DFT results

crystal	space group	theory	result
Ba2ZnN	Pnma	r²SCAN+rVV10	unscreened free-carrier plasma energy ħω_p 1.94 eV; minimum Drude plasma frequency over polarization directions 1.73 eV; lowest bulk plasmon energy 1.49 eV; energy width of the transparent range above the plasmon 0.00 eV; total solar absorptance of an opaque surface 66 %; T_lum (film thickness 10 nm) 54 %
Y3Pt2Si3	Cmcm, No. 63	DFT (r2SCAN)	calculated electronic band gap E_g with SOC included 0.00 eV
Ca3Au2Al9	Immm	DFT (r2SCAN)	average Bader charge of Ca 1.32 e; average Bader charge of Au -2.64 e; average Bader charge of Al 0.14 e
Ba6P3S	P21/c, No. 14	r²SCAN+rVV10	Ba 5d PDOS at E_F (states/eV/Ba atom) 0.34; P 3p PDOS at E_F (states/eV/P atom) 0.084; S 3p PDOS at E_F (states/eV/S atom) 0.047
Bi2CdZrO6	R3, No. 146	DFT (r2SCAN)	Zr–O nearest-neighbor distance 2.04 angstrom; Cd–O nearest-neighbor distance 2.22 angstrom; Bi–O nearest-neighbor distance 2.23 angstrom
YRh2Al2	P4/nmm, No. 129	DFT (r2SCAN)	cell volume per atom 17.7 Å³ per atom
TlFeF4	C2/c	r²SCAN+U	calculated band gap E_g 2.80 eV
MgAgGa	Pmma	DFT (r2SCAN)	Ag 4d PDOS at E_F (states/eV/Ag atom) 0.037; Ga 4s PDOS at E_F (states/eV/Ga atom) 0.079; Ga 4p PDOS at E_F (states/eV/Ga atom) 0.40